Formula; Space group; System; Functional; E_vac − E_F [eV]
Al6Ru; Cmcm; (001) slab, terminated by Al over RuAl2; DFT (r2SCAN); 4.4
TaHfN; P4/nmm; (100) slab, terminated by half a plane of TaHfN over TaHfN; DFT (r2SCAN); 3.2
CuYLaSi3; Fmmm; (111) slab, terminated by CuSi over LaY; DFT (r2SCAN); 3.6
ZnRuY2; P4/mmm; (001) slab, terminated by Zn over Y; DFT (r2SCAN); 4.0
ordered Mg0.5Zn1.5Ga; Immm; (121) slab, terminated by Zn over Zn and 2 Ga; DFT (r2SCAN); 4.3
α-Pd3Mg; -; (101) slab, terminated by Mg over Pd and Pd; DFT (r2SCAN); 4.0
V4CaO10; Pmm2; (011) slab, terminated by half a plane of O over VO and O; DFT (r2SCAN); 6.3
Ni4ZnO8; R-3m; (01-12) slab, terminated by 2 O over ZnNi2; DFT (r2SCAN); 6.0
AlAu4; P213; (111) slab, terminated by 3 Au over 3 Au and 3 Au; DFT (r2SCAN); 5.0
PtCo4; I4/m; (101) slab, terminated by Co over Co and Pt; DFT (r2SCAN); 4.3
La2Ag3Ga; Pmm2; (010) surface, ending in LaAgGa over LaAg2; DFT (r2SCAN); 3.5
NbFeP; Pnma; (001) surface, ending in Fe over P; DFT (r2SCAN); 4.2
Ga2InAu2; P63/mmc; (10-11) slab, terminated by Ga over InGa; DFT (r2SCAN); 4.2
ordered ZnSn0.5Ge0.5As2; I-4; (101) slab, terminated by half a plane of Zn over As; DFT (r2SCAN); 4.8
Ti3SnC; Cmcm; (021) surface, ending in Ti over Ti; DFT (r2SCAN); 3.7
Rh2Y3Si3; Cmcm; (100) slab, terminated by Rh2Y3Si3 over Rh2Y3Si3; DFT (r2SCAN); 3.9
SrCu4Sn2; I4/mcm; (101) surface, ending in Cu over Sn; DFT (r2SCAN); 3.9
ScAsS; Pnma; (102) slab, terminated by As over S; DFT (r2SCAN); 5.2
InCu4Mn; P63mc; (10-11) slab, terminated by MnCu over Cu; DFT (r2SCAN); 4.3
NpB4; P4/mbm; (110) slab, terminated by Np2B2 over B; DFT (r2SCAN); 2.7
Al7Mn3Sc3Si5; P63/mmc; (0001) slab, terminated by Sc3AlSi3 over 3 Al; DFT (r2SCAN); 4.1
Fe5CoAl6; P2/m; (011) surface, ending in half a plane of Fe over Al; DFT (r2SCAN); 4.2
BiMg5Y6; Immm; (011) slab, terminated by half a plane of Bi over Y; DFT (r2SCAN); 3.1
FeHfP; Pnma; (101) slab, terminated by HfP over Hf; DFT (r2SCAN); 3.6
YRhIn; P-62m; (0001) surface, ending in Y3Rh over Rh2In3; DFT (r2SCAN); 3.2
AlAu2U; Pnma; (100) slab, terminated by U over Al; DFT (r2SCAN); 3.1
ordered BaIn0.5Ga1.5Al2; P-4m2; (001) slab, terminated by half a plane of Ba over Ga; DFT (r2SCAN); 2.4
Cr5UP3; P21/m; (100) slab, terminated by Cr over P and Cr; DFT (r2SCAN); 4.2
CsCl-type AlPd; -; (111) slab, terminated by half a plane of Pd over Al; DFT (r2SCAN); 4.5
TlPd5As; P4/mmm; (100) slab, terminated by Pd3As over Pd2Tl; DFT (r2SCAN); 4.9
Rh4MgCa2Ge3; P-4m2; (101) slab, terminated by half a plane of Ca over RhGe; DFT (r2SCAN); 3.4
VTi3C2; Imma; (110) slab, terminated by half a plane of C over Ti; DFT (r2SCAN); 3.9